ZrN(100), initially unterminated, after 2.4 N/nm² were exchanged for 2 O each (0.84 nm² supercell) was studied in r2SCAN+rVV10 (remark: a rebuilt layer, which a real surface needn't reach), where its N$_{broken}$ (back bonds, per cell) equals 2. initially bare GaAs(110), after adsorbing 11.8 F per nm² (1.35 nm² cell) was studied in r2SCAN+rVV10 (remark: a rebuilt layer, which a real surface needn't reach), where its N$_{broken}$ (back bonds, per cell) equals 18. O-adsorbed InP(110) (θ = 0.7 O/nm², initially adsorbate-free surface) (1.47 nm² supercell) was studied in r2SCAN+rVV10 (remark: this coverage is unstable against its neighbours, or a lower structure was missed), where its N$_{broken}$ (back bonds, per cell) equals 0. Within r2SCAN+rVV10, N-adsorbed W(110) (θ = 1.2 N/nm², initially adsorbate-free surface) (0.85 nm² supercell) is found to have a N$_{broken}$ (back bonds, per cell) of 0. Within r2SCAN+rVV10, Br-adsorbed Ru(10$\bar{1}$0) (θ = 17.4 Br/nm², initially adsorbate-free surface) (0.92 nm² supercell) (remark: a lower structure may exist; a rebuilt layer, which a real surface needn't reach; its electronic state is in doubt; r2SCAN+rVV10's magnetism here may be an artefact) is found to have a N$_{broken}$ (back bonds, per cell) of 16. SrTiO$_{3}$(001) (tetragonal, TiO$_{2}$-terminated), starting from the bare surface, with 5.0 O per square nanometre exchanged for 2 Br apiece (1.21 nm² supercell) was studied in r2SCAN+rVV10 (remark: a rebuilt layer, which a real surface needn't reach), where its N$_{broken}$ (back bonds, per cell) equals 8. Within r2SCAN+rVV10, a reorganized amorphous SiO$_{2}$ surface with OH termination after HCl adsorption to a coverage of 0.7 nm⁻² (1.45 nm² supercell) (remark: a rebuilt layer, which a real surface needn't reach; one patch of a glass that a learned potential made) is found to have a N$_{broken}$ (back bonds, per cell) of 2. Within r2SCAN+rVV10, S-adsorbed TiN(100) (θ = 16.8 S/nm², initially adsorbate-free surface) (0.71 nm² supercell) (remark: a rebuilt layer, which a real surface needn't reach; the slab may be too thin) is found to have a N$_{broken}$ (back bonds, per cell) of 24. Within r2SCAN+rVV10, Cl-adsorbed GaN(10$\bar{1}$0) (θ = 8.1 Cl/nm², initially adsorbate-free surface) (0.99 nm² supercell) (remark: a rebuilt layer, which a real surface needn't reach) is found to have a N$_{broken}$ (back bonds, per cell) of 9. Within r2SCAN+rVV10, initially bare Pd(111), after adsorbing 1.3 F per nm² (0.79 nm² cell) (remark: its electronic state is in doubt; r2SCAN+rVV10's magnetism here may be an artefact) is found to have a N$_{broken}$ (back bonds, per cell) of 0. Within r2SCAN+rVV10, initially bare MgO(100), after replacing 5.7 O per nm² by S (1.41 nm² cell) (remark: a rebuilt layer, which a real surface needn't reach) is found to have a N$_{broken}$ (back bonds, per cell) of 5. Within r2SCAN+rVV10, initially clean Si(100)-p(2×2) with buckled dimers after adsorption of 0.8 S atoms per nm² (1.18 nm² supercell) is found to have a N$_{broken}$ (back bonds, per cell) of 0. Within r2SCAN+rVV10, hydroxylated bixbyite Y$_{2}$O$_{3}$(111), with 3.1 bridging OH per nm², after replacing 3.1 OH per nm² by Br (1.94 nm² supercell) is found to have a N$_{broken}$ (back bonds, per cell) of 0. Within r2SCAN+rVV10, the initially clean α-MoO$_{3}$(010) surface after adsorption of 1.5 HCl molecules per nm² (1.29 nm² supercell) (remark: the slab may be too thin) is found to have a N$_{broken}$ (back bonds, per cell) of 0. HF-covered fluorinated anatase TiO$_{2}$(001) (4.7 terminal F and 3.1 adsorbed HF per nm²) (1.28 nm² supercell) was studied in r2SCAN+rVV10 (remark: a rebuilt layer, which a real surface needn't reach), where its N$_{broken}$ (back bonds, per cell) equals 3.